First-principles data

According to HSE06 on r²SCAN geometries, an H atom (neighbours Zn at 1.71 Å (which has 3 O), In at 1.82 Å (4 O); nearest O at 2.59 and 2.68 Å) at an O vacancy holding two H (charge 0; as two H on metals; the missing O was bonded to 2 In, 1 Ga and 1 Zn; nearest metals In at 2.1 Å, Zn at 2.2 Å, Ga at 2.3 Å, In at 2.6 Å and Zn at 3.0 Å) in amorphous InGaZnO4 (remark: such values missed their lab check, which had only other elements; a learned potential made the glass) has a ²H quadrupole coupling constant C_Q of 0.074 MHz and an EFG tensor asymmetry of 0.25.